First-principles data

According to r2SCAN0, a F-on-O substitution (site 1 of 3) in keatite (SiO2) (space group P43212, tetragonal) (1 in 24) (remark: doubtful: differences from other cells or methods may come from unequal k-meshes, smearings or other settings) has a largest spin moment on one atom of 0.140 μB. According to LDA+U, PuBr3 (space group Cmcm) has a largest spin moment on one atom of 4.786 μB. According to PBEsol+U, α-MnMoO4 (remark: not the ground state) has a largest spin moment on one atom of 4.624 μB. According to MS0, monoclinic DyNbO4 has a largest spin moment on one atom of 4.804 μB. At the r2SCAN+rVV10 level, a Cr-on-vanadium substitution (site 3 of 3) in Ba2 O9 V3 (space group P21, monoclinic) (1 in 6) (remark: doubtful: differences from other cells or methods may come from unequal k-meshes, smearings or other settings) shows a largest spin moment on one atom of 2.423 μB. At the r2SCAN+rVV10 level, C1 Mn1 O3 (space group P2/c, monoclinic) (remark: not the ground state) shows a largest spin moment on one atom of 4.405 μB. Experiment gives C1 Mn1 O3 (calcite, R-3c) an ordered moment of 5 μB (for Mn). According to HISS, a (100)-oriented slab of Ni1 O2 Rb3 (about 9 Å thick, with Na for the outermost Rb) has a largest spin moment on one atom of 0.968 μB. At the BEEF-vdW level, Cu2 Mg1 O14 P4 Zn1 (space group C2, monoclinic) shows a largest spin moment on one atom of 0.667 μB. At the r2SCAN level, Sc substituting for Mo in Ba2NbMoO6 (space group Fm-3m) (1 in 4) shows a largest spin moment on one atom of 1.721 μB. According to r2SCAN+D3(BJ), the (010) surface of O7 Sc2 V2 (space group C2/m, monoclinic) (13.3 Å film) has a largest spin moment on one atom of 0.830 μB. According to PBEsol+U+SOC, the (100) surface of Be2 Ge1 O7 Pr2 (space group P-421m, tetragonal) (3.8 Å film) (remark: not the ground state) has a largest spin moment on one atom of 1.877 μB. According to HISS, the (110) surface of K2 Ni1 O2 (space group I4/mmm, tetragonal) (11.1 Å film) has a largest spin moment on one atom of 1.516 μB. According to HISS, a (11-20) film of GdCuO2 (about 7 Å thick (on the ordered crystal's own axes), with La for the outermost Gd) has a largest spin moment on one atom of 6.908 μB. At the PBEsol level, the (11-20) surface of N4 Ta3 V1 (space group P-6m2, hexagonal) (5.8 Å film) shows a largest spin moment on one atom of 0.548 μB. According to PBEsol+SOC, Fe2P2O7 (space group C2/m) has a largest spin moment on one atom of 3.610 μB and a largest orbital moment on one atom, in size of 0.042 μB. At the PBEsol level, the (010) surface of MoBiO4 (space group Pnc2) (8.1 Å film) (remark: doubtful: differences from other cells or methods may come from unequal k-meshes, smearings or other settings) shows a largest spin moment on one atom of 0.327 μB. At the PBEsol level, the (001) surface of scheelite-type PrAsO4 (5.7 Å film) shows a largest spin moment on one atom of 1.893 μB. According to PBEsol, the (10-10) surface of LiCrSe2 (space group P-3m1) (9.5 Å film) has a largest spin moment on one atom of 2.913 μB. According to BEEF-vdW, KMnF2Cl2 (space group C2/m) (remark: not the ground state) has a largest spin moment on one atom of 3.645 μB. According to LDA, the (001) surface of Cd2 Cu1 O8 P2 (space group P-1, triclinic) (6.5 Å film) has a largest spin moment on one atom of 0.000 μB. According to HSEsol, the (001) surface of Cr4 S8 Sn1 (space group F-43m, cubic) (15.0 Å film) has a largest spin moment on one atom of 2.987 μB. According to MVS, the (001) surface of LiVSi2O6 (space group C2/c) (9.9 Å film) has a largest spin moment on one atom of 1.843 μB. According to r2SCAN+rVV10, the (11-20) surface of ilmenite NiTiO3 (space group R-3) (5.0 Å film) (remark: not the ground state) has a largest spin moment on one atom of 1.659 μB. At the r2SCAN level, the (010) surface of O2 V1 (space group P-1, triclinic) (5.0 Å film) shows a largest spin moment on one atom of 1.462 μB. According to r2SCAN, K substituting for Ba (site 2 of 2) in Ba3ZrFe2O9 (space group P-3m1) (1 in 9) (remark: doubtful: the cells may differ in a second way, such as a distortion that only some of them made, so their differences needn't come from the stated change) has a largest spin moment on one atom of 3.788 μB. At the HISS level, the (11-20) surface of Cl6 Mn2 Pb1 (space group P-31m, trigonal) (12.9 Å film) (remark: doubtful: the result may have an error that comes from the set-up or the analysis) shows a largest spin moment on one atom of 4.629 μB. According to PBEsol, the (11-20) surface of Cr1 Fr1 Se2 (space group R-3m, rhombohedral) (7.7 Å film) has a largest spin moment on one atom of 3.072 μB. According to r2SCAN, a neutral V-on-Sr antisite in SrAlVO5 (space group C2/c) (32-atom cell) (remark: doubtful: two programs disagree under PBEsol) has a largest spin moment on one atom of 2.193 μB. At the MS1 level, a free-standing 2D crystal of Cr1 F6 In1 Sn1 (space group P3, trigonal) (2 layers) shows a largest spin moment on one atom of 2.845 μB. At the HSE06 level, F substituting for O in Cs4RbCuO2Se (space group P4/mmm) (1 in 8) shows a largest spin moment on one atom of 0.073 μB. At the HISS level, the (0001) surface of CmCl3 (space group P63/m) (10.3 Å film) shows a largest spin moment on one atom of 6.830 μB. According to PBEsol, Gd4 O9 Sr3 (space group R3, rhombohedral) has a largest spin moment on one atom of 6.841 μB.